Formula  Symmetry  System  Method  min. optical phonon freq. at Γ (imag. as negative) [cm-1]
tetragonal Co$_{2}$NBr  P-4m2  -  PET-MAD-S 1.6 (machine-learned potential)  103.8
L10 FeNi  P4/mmm  (001) in-plane biaxial strain of +2%, no out-of-plane cell relaxation  EAM (force field)  316.2